First-principles data

With r²SCAN, we obtain for YSc2Al3 (space group P4/mmm) an imaginary part of the interband dielectric function at 0.5 eV of 12, an imaginary part of the interband dielectric function at 0.75 eV of 16, an imaginary part of the interband dielectric function at 1 eV of 23, an imaginary part of the interband dielectric function at 1.25 eV of 29, an imaginary part of the interband dielectric function at 1.5 eV of 34 and an imaginary part of the interband dielectric function at 2 eV of 29.
Calculations on Ta3VMo4 (space group P4/mmm, #123) with r²SCAN yield an imaginary part of the interband dielectric function at 3 eV of 20 and an imaginary part of the interband dielectric function at 5 eV of 17.
With r²SCAN, we obtain for La2NiRh (space group Amm2, #38) an imaginary part of the interband dielectric function at 0.5 eV of 30, an imaginary part of the interband dielectric function at 0.75 eV of 26, an imaginary part of the interband dielectric function at 1 eV of 30, an imaginary part of the interband dielectric function at 1.25 eV of 26, an imaginary part of the interband dielectric function at 1.5 eV of 28 and an imaginary part of the interband dielectric function at 2 eV of 27.
With r²SCAN, we obtain for SrRh2Sn2 (space group I4/mmm) an imaginary part of the interband dielectric function at 3 eV of 11 and an imaginary part of the interband dielectric function at 5 eV of 5.4.
With r²SCAN, we obtain for Ag3Zn (space group Pmmn, #59) an imaginary part of the interband dielectric function at 0.5 eV of 24, an imaginary part of the interband dielectric function at 0.75 eV of 21, an imaginary part of the interband dielectric function at 1 eV of 32, an imaginary part of the interband dielectric function at 1.25 eV of 21, an imaginary part of the interband dielectric function at 1.5 eV of 11 and an imaginary part of the interband dielectric function at 2 eV of 3.3.
With r²SCAN, we obtain for Pt8In2Sb (space group P4/mmm, #123) an imaginary part of the interband dielectric function at 3 eV of 12 and an imaginary part of the interband dielectric function at 5 eV of 6.4.
With r²SCAN, we obtain for PdPtCu2 (space group Cmmm, #65) an imaginary part of the interband dielectric function at 3 eV of 12 and an imaginary part of the interband dielectric function at 5 eV of 5.3.
Calculations on ScCu2Sn2 (space group I4/mmm) with r²SCAN yield an imaginary part of the interband dielectric function at 0.5 eV of 30, an imaginary part of the interband dielectric function at 0.75 eV of 47, an imaginary part of the interband dielectric function at 1 eV of 34, an imaginary part of the interband dielectric function at 1.25 eV of 28, an imaginary part of the interband dielectric function at 1.5 eV of 29 and an imaginary part of the interband dielectric function at 2 eV of 19.
Calculations on TiCo3Ga2 (space group P4/mmm, #123) with r²SCAN yield an imaginary part of the interband dielectric function at 0.5 eV of 7.7, an imaginary part of the interband dielectric function at 0.75 eV of 27, an imaginary part of the interband dielectric function at 1 eV of 22, an imaginary part of the interband dielectric function at 1.25 eV of 17, an imaginary part of the interband dielectric function at 1.5 eV of 18 and an imaginary part of the interband dielectric function at 2 eV of 20.
With r²SCAN, we obtain for Sc2NiZn (space group P4/mmm, #123) an imaginary part of the interband dielectric function at 3 eV of 11 and an imaginary part of the interband dielectric function at 5 eV of 7.2.
Calculations on SrPtGaGe2 (space group I-4m2) with r²SCAN yield an imaginary part of the interband dielectric function at 0.5 eV of 56, an imaginary part of the interband dielectric function at 0.75 eV of 42, an imaginary part of the interband dielectric function at 1 eV of 25, an imaginary part of the interband dielectric function at 1.25 eV of 20, an imaginary part of the interband dielectric function at 1.5 eV of 25 and an imaginary part of the interband dielectric function at 2 eV of 21.
With r²SCAN, we obtain for Pd5In2Al (space group Pbam, #55) an imaginary part of the interband dielectric function at 3 eV of 8.9 and an imaginary part of the interband dielectric function at 5 eV of 6.3.
With r²SCAN, we obtain for Sr2AgZn3Ge4 (space group P-4m2, #115) an imaginary part of the interband dielectric function at 3 eV of 17 and an imaginary part of the interband dielectric function at 5 eV of 6.5.
With r²SCAN, we obtain for Ni2CoAl (space group I4/mmm, #139) an imaginary part of the interband dielectric function at 0.5 eV of 46, an imaginary part of the interband dielectric function at 0.75 eV of 37, an imaginary part of the interband dielectric function at 1 eV of 34, an imaginary part of the interband dielectric function at 1.25 eV of 35, an imaginary part of the interband dielectric function at 1.5 eV of 31 and an imaginary part of the interband dielectric function at 2 eV of 23.
With r²SCAN+rVV10, we obtain for RhRuTe6 (space group P-1, #2) an imaginary part of the interband dielectric function at 3 eV of 20 and an imaginary part of the interband dielectric function at 5 eV of 5.6.
With r²SCAN, we obtain for SrAg2GaAl (space group Imm2) an imaginary part of the interband dielectric function at 0.5 eV of 16, an imaginary part of the interband dielectric function at 0.75 eV of 28, an imaginary part of the interband dielectric function at 1 eV of 27, an imaginary part of the interband dielectric function at 1.25 eV of 20, an imaginary part of the interband dielectric function at 1.5 eV of 24 and an imaginary part of the interband dielectric function at 2 eV of 22.
With r²SCAN, we obtain for LaMg2Ga (space group Cmcm) an imaginary part of the interband dielectric function at 3 eV of 8.7 and an imaginary part of the interband dielectric function at 5 eV of 5.5.
Calculations on RhPd6Ag (space group P4/mmm) with r²SCAN yield an imaginary part of the interband dielectric function at 0.5 eV of 105, an imaginary part of the interband dielectric function at 0.75 eV of 84, an imaginary part of the interband dielectric function at 1 eV of 65, an imaginary part of the interband dielectric function at 1.25 eV of 41, an imaginary part of the interband dielectric function at 1.5 eV of 31 and an imaginary part of the interband dielectric function at 2 eV of 20.
With r²SCAN, we obtain for Cr3AlC2 (space group P6_3/mmc, #194) an imaginary part of the interband dielectric function at 0.5 eV of 73, an imaginary part of the interband dielectric function at 0.75 eV of 42, an imaginary part of the interband dielectric function at 1 eV of 27, an imaginary part of the interband dielectric function at 1.25 eV of 29, an imaginary part of the interband dielectric function at 1.5 eV of 23 and an imaginary part of the interband dielectric function at 2 eV of 16.
Calculations on ZrCuAu (space group I4mm) with r²SCAN yield an imaginary part of the interband dielectric function at 3 eV of 11 and an imaginary part of the interband dielectric function at 5 eV of 12.
Calculations on SrNiSi (space group P213) with r²SCAN yield an imaginary part of the interband dielectric function at 0.5 eV of 23, an imaginary part of the interband dielectric function at 0.75 eV of 34, an imaginary part of the interband dielectric function at 1 eV of 34, an imaginary part of the interband dielectric function at 1.25 eV of 23, an imaginary part of the interband dielectric function at 1.5 eV of 19 and an imaginary part of the interband dielectric function at 2 eV of 20.
With r²SCAN, we obtain for SrMgZnSn2 (space group P4/nmm, #129) an imaginary part of the interband dielectric function at 3 eV of 18 and an imaginary part of the interband dielectric function at 5 eV of 5.0.
With r²SCAN, we obtain for Pd6Sn2Te (space group P-62m) an imaginary part of the interband dielectric function at 3 eV of 8.8 and an imaginary part of the interband dielectric function at 5 eV of 6.3.
With r²SCAN+rVV10, we obtain for La2SnBi4 (space group I4/mmm, #139) an imaginary part of the interband dielectric function at 0.5 eV of 94, an imaginary part of the interband dielectric function at 0.75 eV of 44, an imaginary part of the interband dielectric function at 1 eV of 28, an imaginary part of the interband dielectric function at 1.25 eV of 22, an imaginary part of the interband dielectric function at 1.5 eV of 16 and an imaginary part of the interband dielectric function at 2 eV of 15.